Calculated properties

Crystal	Symmetry	System	Method	Remark	Result
Ba3SrTa2O9	P-3m1	Ge substituting for Ta, 1 in 4	DFT (LDA)	-	net spin moment of the cell 0.989 μB; largest spin moment on one atom 0.242 μB
Fr2VOF5	I4mm	nitrogen atom occupying an oxygen lattice site, substitution level 1/4	GAM	-	net spin moment of the cell 1 μB
Sr2GeO4	P2_1/c	niobium atom occupying a germanium lattice site, substitution level 1/4	rSCAN	-	net spin moment of the cell 1 μB; largest spin moment on one atom 0.624 μB
Mn4AlSnC2	P-6m2	neutral Al vacancy, 32-atom cell	mTASK	not the ground state; doubtful	net spin moment of the cell 49.2 μB
RbSnCl3	R-3	thallium atom occupying a tin lattice site, with 25% thallium	DFT-PBEsol	-	net spin moment of the cell 1 μB; largest spin moment on one atom 0.280 μB
langasite-type Ca3Al3Si2NbO14	-	lead atom occupying an aluminum lattice site, substitution level 1/6	WC	-	net spin moment of the cell 0.999 μB; largest spin moment on one atom 0.127 μB
ferroelectric LiNbO3	-	iron atom occupying a lithium lattice site, substitution level 1/8	DFT-PBEsol	-	net spin moment of the cell 3 μB; largest spin moment on one atom 3.176 μB
Li2PbF6	R3	manganese atom occupying a lithium lattice site (site 1 of 2), substitution level 1/8	DFT-PBEsol	-	net spin moment of the cell 5.936 μB; largest spin moment on one atom 2.775 μB
Ba4P2S	I4_1/amd	neutral barium vacancy, cell size N_atoms = 28	MVS	-	net spin moment of the cell 1.986 μB
CoPtF6	R-3	Cr substituting for Co, 1 in 4	DFT-r2SCAN	-	net spin moment of the cell 11 μB; largest spin moment on one atom 2.702 μB
GeSb2Te4	R3m	titanium atom occupying an antimony lattice site (site 1 of 2), substitution level 1/8	r2SCAN+rVV10	-	net spin moment of the cell 1 μB; largest spin moment on one atom 1.012 μB
SiC	P3m1	lithium atom occupying a silicon lattice site (site 5 of 5), substitution level 1/35	DFT-PBEsol	-	net spin moment of the cell 3 μB; largest spin moment on one atom 0.330 μB
ordered In0.4Ga0.6P	I-4m2	neutral gallium vacancy (site 2 of 2), cell size N_atoms = 30	r2SCAN+rVV10	doubtful: the moment doesn't fit the electron count, so bands are partly filled on this k-mesh	net spin moment of the cell 2.717 μB; largest spin moment on one atom 0.320 μB
Na2TlInS4	P2/m	neutral thallium vacancy, cell size N_atoms = 32	LAK	-	net spin moment of the cell 3 μB; largest spin moment on one atom 0.269 μB
ordered Sn0.75Ge0.25O2	Pmmm	nitrogen atom occupying an oxygen lattice site (site 4 of 4), substitution level 1/16	DFT-r2SCAN	-	net spin moment of the cell 1 μB
Al2B4N5As	R3	neutral native boron interstitial, cell size N_atoms = 48	DFT-PBEsol	-	net spin moment of the cell 1 μB; largest spin moment on one atom 0.133 μB
K2LiSb	Cmcm	neutral antimony vacancy, cell size N_atoms = 32	r2SCAN+rVV10	-	net spin moment of the cell 1 μB; largest spin moment on one atom 0.061 μB
β-MgMoO4	C2/m	antimony atom occupying a molybdenum lattice site (site 2 of 2), substitution level 1/4	LAK	-	net spin moment of the cell 1 μB; largest spin moment on one atom 0.307 μB
CaAl2O4	P2_1/m	scandium atom occupying a calcium lattice site, substitution level 1/4	r2SCAN+D3(BJ)-ATM	-	net spin moment of the cell 1 μB; largest spin moment on one atom 0.591 μB
Sr2ScNbO6	C2/m	neutral Sr vacancy, 30-atom cell	r2SCAN+rVV10	-	net spin moment of the cell 2 μB; largest spin moment on one atom 0.370 μB
NbMnPt14	P4/mmm	neutral platinum vacancy (site 5 of 5), cell size N_atoms = 32	DFT-HSE06	doubtful	net spin moment of the cell 11.77 μB
MgSc2GeO6	R3	neutral magnesium-on-scandium antisite defect (site 1 of 2), cell size N_atoms = 40	DFT-PBEsol	-	net spin moment of the cell 1 μB; largest spin moment on one atom 0.101 μB
Na2UO4	Pbam	Mg substituting for Na, 1 in 8	DFT-r2SCAN	-	net spin moment of the cell 1 μB; largest spin moment on one atom 0.225 μB
ordered Cd0.5Zn0.5S0.125Se0.875	Pm	thallium atom occupying a cadmium lattice site (site 4 of 4), substitution level 1/8	DFT-r2SCAN	doubtful	net spin moment of the cell 0.333 μB; largest spin moment on one atom 0.067 μB
MgCeNi4	F-43m	Fe substituting for Ni, 1 in 32	PBEsol+SOC	doubtful: the moment doesn't fit the electron count, so bands are partly filled on this k-mesh	net spin moment of the cell 2.73 μB; largest spin moment on one atom 2.055 μB; largest orbital moment on one atom, in size 0.125 μB
Rb2InBiBr6	R3	strontium atom occupying a rubidium lattice site (site 1 of 2), substitution level 1/6	MVS	-	net spin moment of the cell 1.004 μB; largest spin moment on one atom 0.476 μB
4H-SnS2	P6_3mc	arsenic atom occupying a tin lattice site, substitution level 1/8	MGGAC	doubtful	net spin moment of the cell 0.137 μB; largest spin moment on one atom 0.018 μB
BaLa2RuO6	R-3	Hf substituting for La, 1 in 8	DFT-r2SCAN	-	net spin moment of the cell 6.995 μB; largest spin moment on one atom 1.475 μB
Sr7H12Cl2	P-6	sodium atom occupying a strontium lattice site (3-fold site), substitution level 1/14	mBJ	-	net spin moment of the cell 1 μB; largest spin moment on one atom 0.041 μB
K2MgCl2I2	I4/mmm	neutral magnesium vacancy, cell size N_atoms = 35	DFT-PBEsol	-	net spin moment of the cell 1.994 μB; largest spin moment on one atom 0.349 μB
Li2CrF6	P42/mnm	Pd substituting for Li, 1 in 8	DFT-r2SCAN	-	net spin moment of the cell 11 μB; largest spin moment on one atom 2.093 μB
Rb2LiLuCl6	Fm-3m	neutral chlorine vacancy, cell size N_atoms = 40	DFT-r2SCAN	-	net spin moment of the cell 1 μB; largest spin moment on one atom 0.187 μB